Computed values

According to r²SCAN, an O atom (bonded to 1 In and 3 Zn at 1.91 to 2.21 Å) in amorphous In-Zn-O with In:Zn = 1:1 (defect-free quenched configuration #5) (remark: such values missed their lab check; a learned potential made the glass) has a C_Q(¹⁷O) of 2.06 MHz and an electric-field-gradient (EFG) asymmetry η of 0.85. According to PBEsol on rescaled r2SCAN geometries, brittle cleavage on a (10-10) plane containing an interstitial hydrogen layer in hexagonal Si3N4 (P63/m, #176) (structure type: β-Si3N4, 9.06 H/nm² = 2 per in-plane primitive cell, net cell charge: 0, interlayer distance at cut: 1.24 Å, termination: Si on both sides) (remark: not checked against measurements; may be of another magnetic state; may depend on the slab's thickness) has a change in relaxed work of separation per H atom (bulk-to-surface segregation energy, negative if embrittling) of -1.63 eV, a relative change in relaxed work of separation with respect to the pure crystal of -51.2 % and a relaxed cleavage energy (sum over both faces) of 2.24 J m-2. According to LAK on r2SCAN geometries, P63mc AlN containing 1.3×10²¹ cm⁻³ of Ge_Al substitutional defects (2.78% of Al sites) (regularly spaced neutral dopants, constrained to the pristine r2SCAN cell, no SO coupling) (remark: not checked against measurements) has a computed minority-spin in-gap impurity band centroid above the valence band edge of 5.15 eV, a computed bottom of the in-gap minority-spin impurity band, measured from the valence band maximum of 4.82 eV, a computed energy above E_v of the top of the minority-spin impurity band in the band gap of 5.29 eV, an occupation of the minority-spin impurity band in the band gap of 0.0 %, a Ge site-projected character of the minority-spin impurity band (IB) within the bandgap of 34 % and a projection of the spin-down (minority) in-gap impurity band onto the atoms adjacent to Ge of 45 %. At the r²SCAN level, a free-standing (111) slab, 0.38 nm thick, of cubic TaN (Fm-3m, #225) (3-atomic-layer slab, Ta termination on both surfaces, 300 K, current ∥ [10-1]) (remark: not checked against measurements) shows a ballistic conductance per unit width for a Fermi level shift of -0.2 eV of 5.05 G₀/nm, a ballistic conductance per unit width for a Fermi level shift of -0.1 eV of 5.35 G₀/nm, a ballistic conductance per unit width for a Fermi level shift of +0.1 eV of 5.82 G₀/nm and a ballistic conductance per unit width for a Fermi level shift of +0.2 eV of 6.04 G₀/nm. At the rev-vdW-DF2 level, the cyclo[C(CH3)CCCHCH(O)] surface species on iridium (100) shows a net adsorbate charge (Bader partitioning of the electron density) of -0.89 e, an adsorption-induced work function change at a coverage of one adsorbate per 1.19 nm² of -0.72 eV and a highest harmonic wavenumber of the adsorbate of 3075 cm^-1. At the HSE06+D3(BJ)//r2SCAN+rVV10 level, a cluster of 4 silver atoms on the otherwise adsorbate-free (110) face of rutile TiO2 (not reacted with the substrate) (remark: the same calculation in r2SCAN+rVV10 missed its lab check; the program warned about an electronic state; depends on the slab's thickness) shows an E(heaped or upright) − E(flat-lying) of 0.09 eV. At the PBEsol on r2SCAN+rVV10 geometries level, Ruddlesden-Popper Sr5Ti4O13 with 1 Pb for Sr in 2 formula units (stress-free, space group P1, the ideal Ruddlesden-Popper cell's axes a ≤ b) (remark: this method missed its lab check) shows an ε_∞ along a of 6.15, a high-frequency relative permittivity ε_∞ in the b direction of 6.09 and an optical dielectric constant along the c axis of 5.95. According to r²SCAN, a Zn atom (bonded to 4 O and 1 H; to 4 O without the defect; 1.71 Å from the defect) at an O vacancy holding one H (charge -1; as H on metal; the missing O was bonded to 2 Ga and 1 Zn; nearest metals Zn at 1.7 Å, Ga at 1.9 Å, Zn at 2.5 Å, Zn at 3.0 Å and Ga at 3.1 Å) in amorphous Ga-Zn oxide (Ga:Zn = 1:1) (remark: not checked against measurements; a learned potential made the glass; metals trap two of the electrons; includes a lasting rearrangement of the glass; without the cell's charged background, about 0.2 eV higher per unit of positive charge; with the core hole its sign may differ) has an initial-state contribution to the Zn 1s binding energy shift from the average over Zn atoms in the defect-free film of 0.69 eV and a Zn 1s binding energy shift in the initial-state approximation, relative to the same atom without the defect of 0.43 eV. According to r2SCAN+rVV10, a slab model of the orthorhombic Pca21 ZrO2 (111) surface (free-standing, 6 cation layers) (polar axis c, with 1 × (OH⁻ added on the positive face and H⁺ added on the negative face), doped with 1 La for Zr and 1 interstitial H per 46 Å² cell, dopants in the outermost cation layer at the polarization's negative face) (remark: not checked against measurements; sensitive to the arrangement of H; the k-mesh can miss a band edge) has an ionization energy at the positive polar face of 6.53 eV, an E_vac − E_VBM at the negative polar surface of 5.10 eV, an electron affinity χ of the positively poled surface of 2.51 eV, an electron affinity (EA) on the face with negative polarisation charge of 1.08 eV and a computed bandgap energy (counting any surface states) of 4.02 eV. At the BEEF-vdW on rescaled rev-vdW-DF2 geometries level, N diffusion toward the bulk at the Sc-terminated ScSi(010) surface (axes c < a < b, the most weakly bound atom of an adsorbed layer of 10.3 N atoms/nm² (6 per cell), with the others left on the surface, from its most stable site up to 2.15 Å deep to that 2.15 to 4.3 Å deep) (remark: not checked against measurements) shows a ZPE-uncorrected overall barrier of 1.28 eV. According to r²SCAN, In on As's site in CuAu-I ordered InGaAs2 (P-4m2) (In and Ga in alternate (001) planes (the real alloy is mostly random), charge +2, atom: In with 2 Ga at 2.57 to 2.67 Å and 2 In at 3.03 Å, part of the defect) (remark: the ground state's spin is unsure) has an In Bader charge q (ground state) of 0.14 e. At the HSE level, N on O's site with added H near the interface of amorphous Al2O3 on β-Ga2O3(-201) (1.1 Å deep, β-Ga2O3 side of interface 1) (remark: one site in one model; a metastable level; the passivant doesn't stay bonded at the defect; its depth differs with its charge; this method missed its lab check) shows an ε(+1/0) − E_VBM(β-Ga2O3) of 1.10 eV. According to GGA-PBEsol, tetragonal ZrO2 (P42/nmc, #137) (tetragonal structure, uniaxial tension along [100], other stresses relaxed) (remark: past the first instability in r2SCAN) has a true stress in tension at 17.5% strain of 22.2 GPa, a true stress in tension at 20% strain of 22.4 GPa, a true stress in tension at 22.5% strain of 23.8 GPa, a true stress in tension at 25% strain of 25.1 GPa, a true stress in tension at 27.5% strain of 26.1 GPa and a true stress in tension at 30% strain of 26.8 GPa. According to RPBE//r2SCAN+rVV10, the etch step *Al + *NH2 + HBr(g) → *Al-Br + NH3(g) (HBr turning NH2 into NH3; once the site has reacted with 1 HBr) on AlN(10-10) surface with one terminal Al-F bond per top-layer Al and one terminal N-H bond per top-layer N (computational cell spanning 0.93 nm² in the surface plane) (remark: not checked against measurements; includes the relief of any strain from the step before; the reference surface relaxed to a lower form) has a reaction energy from separated reactants to separated products of 0.61 eV and an E(adsorbed products) − E(separated reactants) of 3.18 eV. At the level of a mean-field microkinetic model on optB88-vdW//rev-vdW-DF2 (worse than guessing on published processes), plasma-free ALD of Cu onto Cu(111) from [Cu{MeC(NMe)2}]2 and Zn(C2H5)2, dosed in that order (doses: 10 Pa for 2 s then 100 Pa for 10 s, with 5 s purges, Me-amd: N,N'-dimethylacetamidinate) (remark: this model missed its lab check; the precursor already loosens a ligand as it lands; the model has no sink for the precursor's carbon, so any that stays limits growth; self-limited growth) shows a net growth per cycle (GPC) of Cu at 100 °C of 9.0 atoms/nm². At the r2SCAN on r2SCAN+rVV10 geometries level, a C atom (bonded to H, 2 C and Zr; one of 5 alike) of intact adsorbed ZrCp(NMe2)3 on clean C54-TiSi2(001) (coverage 0.64 × 10¹⁴ cm⁻²) (remark: the thin slab distorts; the surface is metastable, as it has a lower form; at best metastable, as a reacted form is lower; a charge-transfer final state, so the main line may lie higher) shows a QTAIM charge of C in the presence of the core hole, including the hole's charge of -1.30 e and an adsorbate Bader electron gain in the core-hole state (overstates charge transfer) of 0.78. At the r2SCAN on r2SCAN+rVV10 geometries level, a Cl atom (bonded to Hf; accepting an H bond from O; one of 2 alike) of intact adsorbed HfCl4 on α-Al2O3(0001) after hydroxylation, with 5.1 OH/nm² in terminal and 5.1 OH/nm² in bridging positions (coverage 0.73 × 10¹⁴ cm⁻²) (remark: a bond of the surface opens) shows a ground-state q_Bader(Cl) of -0.67 e, a QTAIM charge of Cl in the presence of the core hole, including the hole's charge of 0.05 e, an adsorbate Bader electron gain in the core-hole state (overstates charge transfer) of 0.13 and a spread of the Cl 2p3/2 initial-state shifts across like atoms (highest minus lowest) of 0.09 eV. At the B3LYP-D4/C-PCM level, the second saddle point along the reaction path for Cd–Se bond rupture by HBr in water-solvated Cd(OH)(H2O)2-SeH (cluster model for CdSe) (3 further explicit waters, etchant at 1 mol/L, its parts already together, a path on which the metal first binds the new group; at this point: Cd-Se breaks) shows an internuclear distance of the scissile Cd–Se bond to the leaving group of 3.642 Å and an imaginary-mode frequency ν_i (magnitude) of 49 cm^-1. According to HSE06 on r2SCAN geometries, a Ga atom (bonded to 4 O at 1.84 to 1.92 Å) in amorphous Ga-Zn-O with Ga:Zn = 2:1 (defect-free quenched configuration #5) (remark: such values missed their lab check; a learned potential made the glass) has a ⁷¹Ga quadrupole coupling constant (C_Q) of -13.4 MHz. According to rev-vdW-DF2, the band of the rock of CH3 bonded to C (mixed with the N-C stretch of CH2 bonded to C and N; C-C stretch of CH3 bonded to C; the 2nd highest in wavenumber of 3 such; one mode per cell) at the reacting site before the step O-H* + O-Hf(NEtMe)3* → (O)2Hf(NEtMe)2* + HNEtMe (earlier: Hf(NEtMe)4 binds at O-H and loses NEtMe as HNEtMe) on amorphous SiO2 with 4.1 OH/nm² (cell covering 1.5 square nanometres) (remark: such values missed their lab check in r2SCAN+rVV10; one small patch, and a learned potential made the glass) has an ω_harm of 876 cm^-1. According to B3LYP-D4/C-PCM, the aqueous cleavage of the Ti-N bond of Ti(OH)3-NHTi(OH)3 (a cluster model of the oxidised surface of a nitride of Ti) by two HF (3 additional explicit water molecules, 1 M preassociated etchant, incoming ligand binds to the metal first) (remark: this method missed its lab check; the metal has fewer neighbors than in many solids, so may react far more easily than its film; the metal may hold too few waters; ωB97M-V's barriers on metals are below measured ones; forms with a further bridge, which can be much lower, were left out) has an increase in Gibbs energy at 25 °C across the pair of points setting the barrier in ωB97M-V of 32.5 kJ/mol. According to r²SCAN, the 12 In atoms in amorphous In-Ga-Zn oxide (In:Ga:Zn = 1:4:1) (defect-free, quenched sample 5) (remark: not checked against measurements; a learned potential made the glass) has an atom-to-atom spread (1σ) of the initial-state In 1s shift of 0.36 eV, a most negative initial-state In 1s XPS chemical shift from the mean binding energy of -0.55 eV and an initial-state E_B,max − ⟨E_B⟩ for the In 1s level of these atoms of 0.52 eV. At the HSE level, an antimony–arsenic defect pair (Sb(Ge)–As(Ge)) in Ge (ground-state structure at each charge state q) (remark: the pair may not be bound) shows a relaxation volume (charge state +2, electron reservoir at the VBM) of 16.0 Å³, a relaxation volume (charge state +2, electron reservoir at the CBM) of 32.2 Å³, a strain derivative of the defect formation energy, dE_f/dε, for biaxial tension in the (001) plane, q = +2, E_F at the VBM of -94 meV/%, a rate of change of the formation energy with uniaxial-stress tensile strain along [110], q = +2, Fermi energy at the valence band edge, lowest value over orientations of -47 meV/% and a formation energy change per unit tensile strain under [110] uniaxial stress, highest value over orientations, q = +2, E_F at the valence band maximum of -45 meV/%. According to GGA-PBEsol, the band of the Hf-Cl stretch of Cl bonded to Hf (mixed with the antisymmetric Zn-O stretch of O bonded to Hf and three Zn; one mode per cell) at the reacting site after the step HfCl4 → HfCl3* + Cl* on pristine wurtzite ZnO(10-10) surface (cell covering 1.3 square nanometres) (remark: such values missed their lab check in r2SCAN+rVV10; the product may have lower forms; less sure, as it couples to atoms that were held) has an ω_harm of 381 cm^-1. According to r2SCAN on HSE06 geometries, a vacancy–carbon defect pair (V(B)–C(B)) in cubic BN (F-43m, #216) (charge -1, spin 1/2, about Cs symmetry, nucleus: B with 4 N at 1.51 to 1.59 Å, 1.51 Å from the atom with the most spin) has a ¹¹B nuclear quadrupole coupling eQV_zz/h of 0.53 MHz and a net spin within the atom's Voronoi cell of -0.010 electrons. According to a mean-field microkinetic model on r2SCAN+rVV10//rev-vdW-DF2 (worse than guessing on published processes), thermal ALD MoSi2 from MoOCl4 + SiH4 (in that order) on Mo/Si-terminated tetragonal MoSi2(110) (doses: 10 Pa for 2 s then 100 Pa for 10 s, with 5 s purges) (remark: this model missed its lab check; some by-products' volatility is assumed; no growth of MoSi2, with solid SiO2 favoured; that may be false, as this functional puts deposition too far uphill) has a net growth per cycle (GPC) of Mo at 100 °C of 0.00 atoms/nm², a net growth per cycle (GPC) of Si at 100 °C of 0.00 atoms/nm², a net growth per cycle (GPC) of Mo at 200 °C of 0.00 atoms/nm², a net growth per cycle (GPC) of Si at 200 °C of 0.00 atoms/nm², a net growth per cycle (GPC) of Mo at 300 °C of 0.00 atoms/nm² and a net growth per cycle (GPC) of Si at 300 °C of 0.00 atoms/nm². According to r2SCAN+rVV10, the reaction Hf-O + HCl → Hf-Cl + H-O of one molecule with one Hf-O bond in non-crystalline HfAl2O5 (at one 2.07 Å bond picked as typical, with the attacked Hf bonded to 7 O, and the leaving O to 1 Al and 2 Hf at angles of 109° and 114° to the bond, before the molecule comes) (remark: a learned potential made the glass) has a net charge on the attacked Hf by Bader partitioning of 2.65 e and a Bader effective charge of the departing O atom of -1.41 e. According to RPBE, ruthenium on Al sites in the NiAl(110) / Si-terminated 3C-SiC(111) coincidence interface (A = 1.16 nm² per solute, coincidence lattice of 10:14 surface meshes, azimuthal rotation 10.9°, SiC strained by 1.4% and -0.6%) (remark: the same calculation in r2SCAN missed its lab check; an idealized interface, with no sites tried inside the SiC) has a Rice-Wang embrittlement energy per solute atom, signed negative for embrittlers and positive for cohesion enhancers, solute ending up on the NiAl fracture surface of 0.44 eV. At the r²SCAN level, ordered Re-for-Mo substitution (1 per 16 Mo sites) in Mo (Im-3m, #229) (Mo15Re (Pm-3m), neutral cell, [100] uniaxial tension with lateral and shear stresses relaxed) shows an E_strain at tensile strain ε = 13.8% of 261.3 meV per atom and an E_strain at tensile strain ε = 15% of 294.3 meV per atom. At the PBEsol ΔSCF on r2SCAN+rVV10 geometries level, a Hf atom (in C8H26HfN4; bonded to 4 N, and to 2 O of the surface) of reacted Hf(NMe2)4 (turned into C8H26HfN4 (with H2 from the slab, on O)) on hydroxylated (010) surface of β-Ga2O3 with OH densities of 5.8 nm⁻² (terminal) and 5.8 nm⁻² (bridging) (coverage 0.73 × 10¹⁴ cm⁻²) (remark: its lab check passed, but had no case like this; its calibration, in a metal, may not carry over; other products may be lower; less sure for a transition metal in a compound) shows a Hf 4f7/2 binding energy (referenced to the vacuum level of the adsorbate-free surface, calibrated to one measured line) of 21.01 eV. At the optB88-vdW//rev-vdW-DF2 level, the reaction Ni(EtCp)2* + H* → Ni(EtCp)* + EtCpH* on Al-terminated Ni2Al3(10-11) (EtCpH: 1-ethylcyclopentadiene) (remark: this method puts whole depositions too far uphill) shows a ΔE_rxn (species adsorbed separately) of -2.92 eV. According to optB88-vdW//rev-vdW-DF2, the reaction Co(tmeda)Cl2* → Co(CH3N(CH2)CH2CH2N(CH3)CH3)Cl2* + H* on Si-terminated CoSi2(111) (tmeda: tetramethylethylenediamine) (remark: this method puts whole depositions too far uphill) has a ΔE_rxn (species adsorbed separately) of 0.20 eV.